cubic diamond (carbon), complex formed by a H interstitial defect and Mg on a lattice site, defect charge +1, total spin 1, approximate point group C3v by HSE06 hybrid DFT (remark: such values missed their lab check; not corrected for spin contamination) → axial ZFS DSS from the spin-spin interaction alone 2075 MHz, magnitude of the transverse zero-field splitting from dipolar spin-spin coupling alone 0.00 MHz
4H-silicon carbide, Ca atom occupying a Si lattice site, 4H, Si(k) site, q = +1, S = 3/2, approx. Cs symmetry by DD-PBE0 on HSE06 geometries (remark: such values missed their lab check; a state with opposed spins is lower; the ground state is unsure; not corrected for spin contamination; values under 150 MHz may be the supercell's; D's sign means little) → axial ZFS DSS from the spin-spin interaction alone -213 MHz, magnitude of the transverse zero-field splitting from dipolar spin-spin coupling alone 62 MHz